We ran PBEsol on cobalt carbodiimide [P6$_{3}$/mmc] (biaxially strained by -2% in the (0001) plane) (remark: without LO-TO splitting) and found that its top zone-centre optical mode is 1932 1/cm.